Calculations on InAu (space group Pnma) with r²SCAN yield a states at the Fermi level per eV per atom of its element (Au 5d) of 0.061, a states at the Fermi level per eV per atom of its element (In 5s) of 0.11 and a states at the Fermi level per eV per atom of its element (In 5p) of 0.28. With r²SCAN, we obtain for BiAuAg (space group P4/nmm) a states at the Fermi level per eV per atom of its element (Ag 4d) of 0.056, a states at the Fermi level per eV per atom of its element (Au 5d) of 0.097, a states at the Fermi level per eV per atom of its element (Bi 6s) of 0.022 and a states at the Fermi level per eV per atom of its element (Bi 6p) of 0.68. Calculations on Pd2La2Si (space group Immm) with r²SCAN yield a states at the Fermi level per eV per atom of its element (La 5d) of 0.39, a states at the Fermi level per eV per atom of its element (La 4f) of 0.050, a states at the Fermi level per eV per atom of its element (Pd 4d) of 0.11 and a states at the Fermi level per eV per atom of its element (Si 3p) of 0.20. With r²SCAN, we obtain for Ga2RhY (space group Cmcm) a states at the Fermi level per eV per atom of its element (Y 4d) of 0.82, a states at the Fermi level per eV per atom of its element (Rh 4d) of 0.54, a states at the Fermi level per eV per atom of its element (Ga 4s) of 0.050 and a states at the Fermi level per eV per atom of its element (Ga 4p) of 0.48. With r²SCAN, we obtain for PdMn3Nb2 (space group Ama2) a states at the Fermi level per eV per atom of its element (Nb 4d) of 1.46, a states at the Fermi level per eV per atom of its element (Mn 3d) of 0.62 and a states at the Fermi level per eV per atom of its element (Pd 4d) of 0.33. Calculations on Ca2Au2GaAl3 (space group Cm) with r²SCAN yield a states at the Fermi level per eV per atom of its element (Ca 3d) of 0.31, a states at the Fermi level per eV per atom of its element (Au 5d) of 0.049, a states at the Fermi level per eV per atom of its element (Ga 4s) of 0.029, a states at the Fermi level per eV per atom of its element (Ga 4p) of 0.30 and a states at the Fermi level per eV per atom of its element (Al 3p) of 0.27. With r2SCAN+U+rVV10, we obtain for AgV2Br6 (space group P-31m) a states at the Fermi level per eV per atom of its element (Ag 4d) of 0.054, a states at the Fermi level per eV per atom of its element (V 3d) of 1.49 and a states at the Fermi level per eV per atom of its element (Br 4p) of 0.11. Calculations on ZrInS2 (space group P3m1) with r2SCAN+rVV10 yield a states at the Fermi level per eV per atom of its element (In 5s) of 0.10, a states at the Fermi level per eV per atom of its element (In 5p) of 0.61, a states at the Fermi level per eV per atom of its element (Zr 4d) of 0.84 and a states at the Fermi level per eV per atom of its element (S 3p) of 0.11.